Relaxed structures from a DFT study of RuCp2 adsorbed on 4H-SiC(000-1), with one H on each top C atom

They can include metastable forms and reference structures, such as a clean host or a free molecule. Learned potentials proposed many of the starting structures, and made any amorphous part.

A slab (C58H34RuSi48), relaxed in r2SCAN+rVV10 with the first 36 atoms held:
141
Lattice="10.6518 0 0 -5.3259 9.2248 0 0 0 32" pbc="T T F"
H 0 0 5
H 5.326 0 5
H 2.663 1.537 5
H 7.989 1.537 5
H 0 3.075 5
H 5.326 3.075 5
H -2.663 4.612 5
H 2.663 4.612 5
H 0 6.15 5
H 5.326 6.15 5
H -2.663 7.687 5
H 2.663 7.687 5
Si 0 0 6.491
Si 5.326 0 6.491
Si 2.663 1.537 6.491
Si 7.989 1.537 6.491
Si 0 3.075 6.491
Si 5.326 3.075 6.491
Si -2.663 4.612 6.491
Si 2.663 4.612 6.491
Si 0 6.15 6.491
Si 5.326 6.15 6.491
Si -2.663 7.687 6.491
Si 2.663 7.687 6.491
C 3.551 0 7.114
C 8.877 0 7.114
C 0.888 1.537 7.114
C 6.213 1.537 7.114
C -1.775 3.075 7.114
C 3.551 3.075 7.114
C 0.888 4.612 7.114
C 6.213 4.612 7.114
C -1.775 6.15 7.114
C 3.551 6.15 7.114
C -4.438 7.687 7.114
C 0.888 7.687 7.114
Si 3.551 0 9.005
Si 8.876 0 9.005
Si 0.888 1.537 9.005
Si 6.214 1.537 9.005
Si -1.775 3.075 9.005
Si 3.551 3.075 9.005
Si 0.888 4.612 9.005
Si 6.214 4.612 9.005
Si -1.775 6.149 9.005
Si 3.551 6.15 9.005
Si -4.438 7.687 9.005
Si 0.888 7.687 9.005
C 0 0 9.638
C 5.326 0 9.639
C 2.663 1.538 9.639
C 7.989 1.538 9.64
C 0 3.075 9.639
C 5.326 3.075 9.64
C -2.663 4.612 9.639
C 2.663 4.612 9.64
C 0 6.15 9.64
C 5.326 6.15 9.639
C -2.662 7.687 9.638
C 2.663 7.687 9.639
Si 0 0 11.521
Si 5.326 0 11.523
Si 2.663 1.537 11.523
Si 7.989 1.538 11.523
Si 0 3.075 11.523
Si 5.326 3.075 11.524
Si -2.663 4.612 11.523
Si 2.664 4.612 11.524
Si 0.001 6.15 11.523
Si 5.326 6.15 11.523
Si -2.662 7.687 11.521
Si 2.663 7.687 11.523
C -3.551 9.223 12.149
C 7.101 0 12.153
C -0.887 1.537 12.153
C 4.439 1.537 12.153
C 1.775 3.075 12.153
C 7.101 3.075 12.155
C -0.887 4.612 12.153
C 4.439 4.612 12.154
C -3.549 6.149 12.151
C 1.776 6.15 12.155
C -0.887 7.687 12.153
C 4.438 7.688 12.151
Si 7.102 0 14.043
Si -0.887 1.536 14.045
Si 4.438 1.538 14.044
Si 1.776 3.075 14.044
Si 7.101 3.074 14.047
Si -0.887 4.612 14.044
Si 4.439 4.612 14.046
Si 1.776 6.149 14.047
Si -3.549 6.151 14.041
Si -0.888 7.687 14.044
Si 4.439 7.689 14.04
Si -3.551 9.223 14.039
C 0.001 0 14.64
C 5.327 -0.001 14.641
C 2.661 1.534 14.634
C 7.989 1.537 14.642
C 0 3.075 14.642
C 5.325 3.074 14.644
C -2.663 4.613 14.641
C 2.664 4.611 14.644
C 0 6.15 14.642
C 5.328 6.153 14.633
C -2.663 7.688 14.64
C 2.664 7.688 14.641
H 2.651 1.518 15.732
H 7.989 1.535 15.744
H -0.008 3.075 15.743
H 5.314 3.077 15.745
H -2.653 4.617 15.742
H 2.672 4.605 15.746
H -0.002 6.149 15.744
H 5.338 6.172 15.731
H -2.668 7.69 15.741
H 2.663 7.697 15.742
H -5.321 9.221 15.741
H 0.005 9.216 15.743
H 6.084 4.729 17.323
H 4.256 1.568 17.372
H 1.927 2.939 17.404
H 3.757 6.099 17.395
C 5.555 5.037 18.212
C 4.323 5.762 18.25
C 3.726 1.901 18.251
C 2.494 2.627 18.268
Ru 4.044 3.829 19.218
C 4.13 1.687 19.604
C 2.138 2.86 19.632
C 5.966 4.796 19.559
C 3.975 5.968 19.62
H 5.018 1.165 19.924
H 6.86 4.275 19.865
H 1.257 3.379 19.977
H 3.101 6.488 19.98
C 4.99 5.371 20.429
C 3.149 2.279 20.457
H 3.166 2.283 21.536
H 5.017 5.361 21.507

A slab (C58H34RuSi48), relaxed in r2SCAN+rVV10 with the first 36 atoms held:
141
Lattice="10.6518 0 0 -5.3259 9.2248 0 0 0 32" pbc="T T F"
H 0 0 5
H 5.326 0 5
H 2.663 1.537 5
H 7.989 1.537 5
H 0 3.075 5
H 5.326 3.075 5
H -2.663 4.612 5
H 2.663 4.612 5
H 0 6.15 5
H 5.326 6.15 5
H -2.663 7.687 5
H 2.663 7.687 5
Si 0 0 6.491
Si 5.326 0 6.491
Si 2.663 1.537 6.491
Si 7.989 1.537 6.491
Si 0 3.075 6.491
Si 5.326 3.075 6.491
Si -2.663 4.612 6.491
Si 2.663 4.612 6.491
Si 0 6.15 6.491
Si 5.326 6.15 6.491
Si -2.663 7.687 6.491
Si 2.663 7.687 6.491
C 3.551 0 7.114
C 8.877 0 7.114
C 0.888 1.537 7.114
C 6.213 1.537 7.114
C -1.775 3.075 7.114
C 3.551 3.075 7.114
C 0.888 4.612 7.114
C 6.213 4.612 7.114
C -1.775 6.15 7.114
C 3.551 6.15 7.114
C -4.438 7.687 7.114
C 0.888 7.687 7.114
Si 3.551 -0.001 9.005
Si 8.877 0 9.005
Si 0.888 1.537 9.005
Si 6.214 1.537 9.005
Si -1.775 3.075 9.005
Si 3.551 3.074 9.005
Si 0.888 4.612 9.005
Si 6.214 4.612 9.005
Si -1.775 6.149 9.005
Si 3.551 6.15 9.004
Si -4.438 7.687 9.005
Si 0.888 7.687 9.005
C 0 0 9.639
C 5.326 -0.001 9.639
C 2.664 1.537 9.639
C 7.989 1.538 9.64
C 0 3.075 9.639
C 5.327 3.074 9.639
C -2.663 4.612 9.641
C 2.663 4.612 9.637
C 0 6.149 9.639
C 5.327 6.15 9.639
C -2.663 7.687 9.64
C 2.663 7.687 9.638
Si 0 0 11.522
Si 5.326 -0.001 11.522
Si 2.664 1.537 11.521
Si 7.989 1.538 11.524
Si 0 3.075 11.523
Si 5.327 3.074 11.523
Si -2.663 4.612 11.525
Si 2.663 4.612 11.519
Si 0 6.149 11.523
Si 5.327 6.15 11.522
Si -2.663 7.687 11.524
Si 2.664 7.687 11.521
C 1.777 3.075 12.15
C 4.438 4.612 12.149
C 1.777 6.149 12.15
C 1.775 0 12.152
C 7.101 -0.001 12.152
C -0.887 1.538 12.154
C 4.439 1.537 12.153
C 7.101 3.075 12.156
C -0.888 4.612 12.155
C -3.551 6.149 12.157
C -0.887 7.687 12.154
C 4.439 7.688 12.152
Si 1.776 0 14.043
Si 7.101 -0.001 14.042
Si -0.887 1.536 14.046
Si 4.438 1.536 14.044
Si 1.778 3.074 14.039
Si 7.102 3.075 14.049
Si -0.889 4.612 14.046
Si 4.437 4.612 14.036
Si 1.778 6.149 14.039
Si -0.887 7.688 14.046
Si 4.437 7.688 14.043
Si -3.55 6.148 14.05
C 5.327 0 14.642
C 2.663 1.537 14.64
C 7.989 1.535 14.64
C 0.004 3.075 14.638
C 5.323 3.076 14.637
C -2.662 4.612 14.65
C 2.663 4.612 14.637
C 0.004 6.149 14.637
C 5.322 6.148 14.637
C -2.663 7.689 14.641
C 2.663 7.686 14.639
C -5.325 9.223 14.642
H 5.328 0 15.744
H 2.661 1.537 15.741
H 7.988 1.518 15.74
H 0.026 3.083 15.738
H 5.303 3.089 15.738
H 2.665 4.611 15.738
H 0.026 6.144 15.737
H 5.297 6.139 15.737
H -2.663 7.703 15.742
H 2.661 7.688 15.74
H -5.324 9.221 15.744
H -2.661 4.608 15.752
H -1.336 2.74 17.338
H 6.624 2.682 17.422
H 6.624 6.34 17.36
H -1.338 6.388 17.378
C 8.712 2.739 18.233
C -3.404 6.342 18.239
C -1.975 6.37 18.248
C 7.284 2.71 18.276
Ru 7.991 4.543 19.221
C 6.883 2.715 19.647
C -1.458 2.762 19.576
C 6.797 6.327 19.594
C -1.543 6.372 19.61
H -0.422 2.78 19.878
H 5.769 6.311 19.92
H -0.519 6.396 19.95
H 5.868 2.692 20.011
C -2.705 6.346 20.441
C 8.064 2.747 20.451
H 8.097 2.755 21.529
H -2.713 6.346 21.52

A slab (C58H34RuSi48), relaxed in r2SCAN+rVV10 with the first 36 atoms held:
141
Lattice="10.6518 0 0 -5.3259 9.2248 0 0 0 32" pbc="T T F"
H 0 0 5
H 5.326 0 5
H 2.663 1.537 5
H 7.989 1.537 5
H 0 3.075 5
H 5.326 3.075 5
H -2.663 4.612 5
H 2.663 4.612 5
H 0 6.15 5
H 5.326 6.15 5
H -2.663 7.687 5
H 2.663 7.687 5
Si 0 0 6.491
Si 5.326 0 6.491
Si 2.663 1.537 6.491
Si 7.989 1.537 6.491
Si 0 3.075 6.491
Si 5.326 3.075 6.491
Si -2.663 4.612 6.491
Si 2.663 4.612 6.491
Si 0 6.15 6.491
Si 5.326 6.15 6.491
Si -2.663 7.687 6.491
Si 2.663 7.687 6.491
C 3.551 0 7.114
C 8.877 0 7.114
C 0.888 1.537 7.114
C 6.213 1.537 7.114
C -1.775 3.075 7.114
C 3.551 3.075 7.114
C 0.888 4.612 7.114
C 6.213 4.612 7.114
C -1.775 6.15 7.114
C 3.551 6.15 7.114
C -4.438 7.687 7.114
C 0.888 7.687 7.114
Si 3.551 -0.001 9.005
Si 8.877 0 9.005
Si 0.888 1.537 9.005
Si 6.214 1.537 9.005
Si -1.775 3.075 9.006
Si 3.551 3.075 9.005
Si 0.888 4.612 9.005
Si 6.214 4.612 9.005
Si -1.775 6.149 9.006
Si 3.551 6.15 9.005
Si -4.438 7.687 9.005
Si 0.888 7.687 9.005
C 0 0 9.639
C 5.326 -0.001 9.64
C 2.664 1.537 9.638
C 7.989 1.538 9.641
C 0 3.075 9.64
C 5.327 3.074 9.64
C -2.663 4.612 9.641
C 2.663 4.613 9.638
C 0 6.149 9.64
C 5.327 6.15 9.639
C -2.663 7.687 9.64
C 2.663 7.687 9.639
Si 0 0 11.522
Si 5.327 -0.001 11.523
Si 2.664 1.537 11.521
Si 7.989 1.538 11.525
Si 0 3.075 11.523
Si 5.327 3.074 11.523
Si -2.663 4.612 11.525
Si 2.663 4.613 11.52
Si 0 6.149 11.524
Si 5.327 6.15 11.523
Si -2.663 7.687 11.524
Si 2.663 7.688 11.523
C 1.777 3.075 12.149
C 4.439 4.612 12.149
C 1.775 0.001 12.152
C 7.101 0 12.154
C -0.887 1.537 12.154
C 4.439 1.536 12.153
C 7.101 3.075 12.158
C -0.887 4.612 12.155
C -3.55 6.15 12.156
C 1.776 6.149 12.152
C -0.887 7.687 12.155
C 4.439 7.687 12.153
Si 1.775 0.001 14.042
Si 7.102 0 14.045
Si -0.887 1.536 14.046
Si 4.438 1.536 14.043
Si 1.779 3.075 14.038
Si -0.888 4.612 14.047
Si 4.437 4.612 14.037
Si -3.549 6.149 14.049
Si 1.777 6.15 14.042
Si -0.887 7.688 14.046
Si 4.438 7.688 14.044
Si 7.103 3.076 14.052
C 5.327 0 14.643
C 2.663 1.538 14.639
C 7.99 1.536 14.643
C 0.005 3.074 14.636
C 5.323 3.076 14.638
C -2.661 4.613 14.65
C 2.664 4.612 14.637
C 0.003 6.149 14.64
C 5.324 6.148 14.638
C -2.663 7.69 14.639
C 2.664 7.687 14.641
C -5.325 9.223 14.642
H 5.327 0.003 15.745
H 2.661 1.538 15.74
H 7.993 1.523 15.744
H 0.033 3.075 15.735
H 5.298 3.084 15.739
H 2.666 4.609 15.739
H 0.016 6.139 15.741
H 5.302 6.134 15.738
H -2.663 7.708 15.739
H 2.664 7.688 15.742
H -5.324 9.223 15.744
H -2.66 4.622 15.752
H 6.707 2.923 17.367
H -1.257 3.038 17.37
H 6.62 6.589 17.353
H -1.343 6.692 17.446
C 7.336 2.956 18.242
C 8.764 3.017 18.245
C -3.431 6.59 18.249
C -2.004 6.647 18.299
Ru -2.678 4.793 19.23
C 6.893 2.938 19.6
C -1.449 3.036 19.604
C 6.733 6.548 19.59
C -1.61 6.64 19.672
H 5.867 2.887 19.931
H -0.424 3.075 19.939
H 5.696 6.508 19.887
H -0.596 6.68 20.041
C 8.046 2.987 20.441
C -2.793 6.579 20.47
H 8.045 2.983 21.52
H -2.831 6.563 21.548

A slab (C58H34RuSi48), relaxed in r2SCAN+rVV10 with the first 36 atoms held:
141
Lattice="10.6518 0 0 -5.3259 9.2248 0 0 0 32" pbc="T T F"
H 0 0 5
H 5.326 0 5
H 2.663 1.537 5
H 7.989 1.537 5
H 0 3.075 5
H 5.326 3.075 5
H -2.663 4.612 5
H 2.663 4.612 5
H 0 6.15 5
H 5.326 6.15 5
H -2.663 7.687 5
H 2.663 7.687 5
Si 0 0 6.491
Si 5.326 0 6.491
Si 2.663 1.537 6.491
Si 7.989 1.537 6.491
Si 0 3.075 6.491
Si 5.326 3.075 6.491
Si -2.663 4.612 6.491
Si 2.663 4.612 6.491
Si 0 6.15 6.491
Si 5.326 6.15 6.491
Si -2.663 7.687 6.491
Si 2.663 7.687 6.491
C 3.551 0 7.114
C 8.877 0 7.114
C 0.888 1.537 7.114
C 6.213 1.537 7.114
C -1.775 3.075 7.114
C 3.551 3.075 7.114
C 0.888 4.612 7.114
C 6.213 4.612 7.114
C -1.775 6.15 7.114
C 3.551 6.15 7.114
C -4.438 7.687 7.114
C 0.888 7.687 7.114
Si 3.551 0 9.005
Si 8.876 0 9.005
Si 0.888 1.538 9.005
Si 6.213 1.537 9.005
Si -1.775 3.075 9.005
Si 3.551 3.075 9.005
Si 0.888 4.613 9.005
Si 6.214 4.612 9.005
Si -1.775 6.149 9.005
Si 3.551 6.15 9.005
Si -4.438 7.687 9.005
Si 0.888 7.687 9.005
C 0 0 9.637
C 5.326 0 9.641
C 2.664 1.538 9.639
C 7.989 1.537 9.64
C 0 3.075 9.639
C 5.326 3.075 9.64
C -2.663 4.612 9.639
C 2.663 4.613 9.639
C 0 6.15 9.64
C 5.326 6.149 9.638
C -2.662 7.687 9.639
C 2.663 7.687 9.64
Si 0 0 11.519
Si 5.326 0 11.525
Si 2.664 1.538 11.522
Si 7.989 1.537 11.523
Si 0 3.075 11.521
Si 5.326 3.074 11.524
Si -2.663 4.612 11.522
Si 2.663 4.613 11.523
Si 5.326 6.149 11.521
Si 0 6.15 11.524
Si -2.662 7.687 11.523
Si 2.663 7.687 11.523
C 1.775 0 12.149
C 4.439 7.687 12.15
C 7.101 0 12.155
C -0.887 1.537 12.15
C 4.438 1.537 12.156
C 1.775 3.075 12.153
C 7.101 3.074 12.155
C -0.888 4.612 12.152
C 4.438 4.613 12.152
C -3.551 6.149 12.152
C 1.776 6.15 12.155
C -0.888 7.687 12.157
Si 1.773 0 14.036
Si 7.1 0 14.047
Si -0.886 1.538 14.039
Si 4.439 1.536 14.049
Si 1.774 3.076 14.043
Si 7.101 3.076 14.046
Si -0.888 4.612 14.043
Si 4.438 4.613 14.042
Si 1.775 6.149 14.046
Si 7.1 6.148 14.043
Si 4.44 7.687 14.039
Si -0.887 7.688 14.05
C 0 0 14.637
C 5.327 0 14.649
C 2.66 1.536 14.637
C 7.992 1.537 14.638
C 0 3.075 14.64
C 5.325 3.077 14.64
C -2.663 4.613 14.642
C 2.663 4.611 14.642
C 0 6.148 14.642
C 5.325 6.15 14.639
C -2.667 7.688 14.637
C 2.667 7.687 14.638
H 0.002 0 15.738
H 2.639 1.524 15.737
H 8.015 1.529 15.739
H -0.002 3.075 15.741
H 5.323 3.094 15.74
H -2.662 4.615 15.744
H 2.665 4.61 15.744
H -0.002 6.132 15.742
H 5.324 6.149 15.74
H -2.691 7.698 15.737
H 2.691 7.694 15.738
H 5.327 0.004 15.752
H 6.637 1.888 17.338
H 1.309 7.458 17.333
H 3.946 1.896 17.415
H -1.38 7.457 17.403
C 6.031 1.875 18.231
C 0.702 7.468 18.224
C 4.603 1.879 18.271
C -0.726 7.469 18.261
Ru 5.341 0.058 19.218
C 4.2 1.865 19.641
C 6.511 1.86 19.576
C -1.133 7.478 19.63
C 1.178 7.476 19.571
H 7.546 1.861 19.879
H 2.213 7.471 19.877
H 3.183 1.869 20.003
H -2.151 7.474 19.989
C 5.379 1.854 20.448
C 0.044 7.482 20.439
H 5.41 1.846 21.526
H 0.072 7.484 21.518

A slab (C58H34RuSi48), relaxed in r2SCAN+rVV10 with the first 36 atoms held:
141
Lattice="10.6518 0 0 -5.3259 9.2248 0 0 0 32" pbc="T T F"
H 0 0 5
H 5.326 0 5
H 2.663 1.537 5
H 7.989 1.537 5
H 0 3.075 5
H 5.326 3.075 5
H -2.663 4.612 5
H 2.663 4.612 5
H 0 6.15 5
H 5.326 6.15 5
H -2.663 7.687 5
H 2.663 7.687 5
Si 0 0 6.491
Si 5.326 0 6.491
Si 2.663 1.537 6.491
Si 7.989 1.537 6.491
Si 0 3.075 6.491
Si 5.326 3.075 6.491
Si -2.663 4.612 6.491
Si 2.663 4.612 6.491
Si 0 6.15 6.491
Si 5.326 6.15 6.491
Si -2.663 7.687 6.491
Si 2.663 7.687 6.491
C 3.551 0 7.114
C 8.877 0 7.114
C 0.888 1.537 7.114
C 6.213 1.537 7.114
C -1.775 3.075 7.114
C 3.551 3.075 7.114
C 0.888 4.612 7.114
C 6.213 4.612 7.114
C -1.775 6.15 7.114
C 3.551 6.15 7.114
C -4.438 7.687 7.114
C 0.888 7.687 7.114
Si 3.551 0 9.005
Si 8.877 0 9.005
Si 0.888 1.537 9.005
Si 6.213 1.537 9.005
Si -1.775 3.075 9.005
Si 3.551 3.075 9.005
Si 0.888 4.612 9.005
Si 6.214 4.612 9.005
Si -1.775 6.15 9.005
Si 3.551 6.15 9.005
Si -4.438 7.687 9.005
Si 0.888 7.687 9.005
C 0 -0.001 9.639
C 5.326 0 9.639
C 2.663 1.537 9.64
C 7.989 1.537 9.639
C 0 3.075 9.639
C 5.326 3.075 9.639
C -2.663 4.613 9.639
C 2.663 4.612 9.64
C 0 6.15 9.64
C 5.326 6.149 9.64
C -2.663 7.687 9.64
C 2.663 7.687 9.639
Si 0 0 11.522
Si 5.326 0 11.523
Si 2.663 1.537 11.523
Si 7.989 1.537 11.522
Si 0 3.074 11.523
Si 5.326 3.075 11.522
Si -2.663 4.612 11.522
Si 2.663 4.612 11.523
Si 0 6.149 11.523
Si 5.326 6.15 11.523
Si -2.663 7.687 11.523
Si 2.663 7.687 11.522
C 1.776 0 12.154
C 7.101 -0.001 12.151
C -0.887 1.537 12.151
C 4.438 1.537 12.153
C 1.775 3.075 12.154
C 7.101 3.075 12.151
C -0.888 4.612 12.153
C 4.438 4.612 12.154
C -3.551 6.15 12.154
C 1.775 6.149 12.153
C -0.888 7.687 12.154
C 4.438 7.687 12.153
Si 1.774 0 14.044
Si 7.102 0.002 14.042
Si 4.439 1.537 14.044
Si 9.762 1.537 14.042
Si 1.774 3.075 14.045
Si 7.102 3.072 14.041
Si -0.888 4.611 14.044
Si 4.439 4.612 14.045
Si -3.551 6.149 14.045
Si 1.775 6.15 14.043
Si -0.887 7.688 14.045
Si 4.437 7.688 14.044
C 0 0 14.64
C 5.326 0 14.64
C 2.663 1.537 14.642
C 7.989 1.537 14.631
C -0.001 3.074 14.641
C 5.327 3.075 14.64
C 2.663 4.612 14.642
C 7.988 4.611 14.641
C 0 6.149 14.642
C 5.325 6.15 14.642
C -2.663 7.687 14.642
C 2.662 7.687 14.639
H 5.332 0.006 15.741
H 10.646 0.006 15.74
H 2.664 1.536 15.743
H 7.989 1.537 15.729
H -0.009 3.071 15.742
H 5.334 3.072 15.742
H 2.662 4.613 15.743
H 7.987 4.604 15.742
H 0.001 6.149 15.743
H 5.326 6.149 15.744
H -2.663 7.688 15.743
H 2.66 7.694 15.739
H 3.949 8.409 17.96
H 1.266 8.67 18.05
C 8.731 0.111 18.059
C 7.309 0.25 18.106
C 9.305 1.417 18.149
H -0.292 1.648 18.13
C 7.004 1.641 18.226
H 6.016 2.072 18.276
C 8.238 2.363 18.253
H 8.346 3.434 18.326
Ru 8.163 1.011 19.958
H 3.961 8.072 21.568
C 9.405 1.076 21.746
H -0.185 1.266 21.739
H 1.291 8.438 21.666
C 3.454 9.02 21.655
C 2.04 9.214 21.707
C 7.116 1.39 21.83
H 6.147 1.858 21.898
C 8.377 2.062 21.854
H 8.526 3.127 21.943
